Compound  Symmetry  Case  Method  Remark  Result
Q³ α-cristobalite SiO2(101) surface (4.9 SiOH nm⁻²)  -  band of the bend of OH bonded to Si (mixed with the motion of the slab's own bonds; Si-O stretch of OH bonded to Si; 2 modes per cell) at the reacting site before the step O-H* + GaMe3 → O-GaMe2* + CH4, 1.6 nm² per periodic cell  rev-vdW-DF2  such values missed their lab check in r2SCAN+rVV10  intensity-weighted centroid of the harmonic frequencies 976 cm⁻¹
Si(100)-(2×1), with one H on each dimer atom  -  band of the Si-H stretch of SiH bonded to three Si (2 modes per cell) at the reacting site after the step Si-H* + Hf(NEtMe)4 → Si-Hf(NEtMe)3* + HNEtMe, 1.2 nm² cell  GGA-PBEsol  the product may have lower forms  intensity-weighted centroid of the harmonic frequencies 2071 cm⁻¹
β-Si3N4(0001) with NH2 and NH coverages of 6.0 and 6.0 nm⁻²  -  band of the scissor of NH2 bonded to Si (3 modes per cell) at the reacting site after the step N-H* + Hf(NMe2)4 → N-Hf(NMe2)3* + HNMe2, 1.5 nm² per periodic cell  GGA-PBEsol  such values missed their lab check in r2SCAN+rVV10; the product may have lower forms  intensity-weighted centroid of the harmonic frequencies 1466 cm⁻¹
gaseous RhCl(CO)⁺  -  doublet, cation of: carbonylchlororhodium  ωB97X-D3(BJ)  -  harmonic frequency 1 of 6 (lowest to highest) 100 cm⁻¹; harmonic frequency 2 of 6 (lowest to highest) 368 cm⁻¹; harmonic frequency 3 of 6 (lowest to highest) 407 cm⁻¹; harmonic frequency 4 of 6 (lowest to highest) 438 cm⁻¹; harmonic frequency 5 of 6 (lowest to highest) 448 cm⁻¹; harmonic frequency 6 of 6 (lowest to highest) 2319 cm⁻¹
monoclinic HfO2  P21/c  C on O's site next to Zr on Hf's site, charge +4, at a 3-fold site of O, C1 symmetry, local vibrational mode: the 2nd highest of 3, mainly a stretch of O-C  r²SCAN  its lab check passed, but had no case like this  mode frequency (harmonic) 1184 cm⁻¹; harmonic frequency with ¹³C substituted for ¹²C at the defect C atom 1153 cm⁻¹; harmonic wavenumber after ¹⁶O → ¹⁸O isotopic substitution of one oxygen atom 1.32 Å from the defect's carbon 1166 cm⁻¹
wurtzite gallium(III) nitride  -  N_i–Si_Ga complex, charge 0, Cs symmetry, local vibrational mode: the 3rd highest of 11, mostly of atoms other than the defect's N and Si  HSE06 at r2SCAN's lattice  -  mode frequency (harmonic) 861 cm⁻¹
Ru(0001) with no preadsorbed species  -  band of the bend of CH bonded to two C and Ru (mixed with the bend of NH bonded to C and Ru; C-C stretch of CH bonded to two C and Ru; the 7th highest in wavenumber of 7 such; 5 modes per cell) at the reacting site after the step aniline → NHPh* + H* (aniline dissociates at a bond to H), 1.0 nm² per periodic cell  rev-vdW-DF2  such values missed their lab check in r2SCAN+rVV10; the product may have lower forms  intensity-weighted centroid of the harmonic frequencies 763 cm⁻¹
4H-SiC(0001) surface with each topmost Si atom terminated by one H  -  gain peak (mostly the umbrella of CH3 bonded to Si) in the infrared difference spectrum (after less before, reacting groups only, field normal to the surface, 20 cm-1 line width) of the step Si-H* + SiMe3(NMe2) → Si-SiMe3* + HNMe2, 1.0 nm² per periodic cell  r2SCAN+rVV10  the product may have lower forms  harmonic normal-mode frequency 1272 cm⁻¹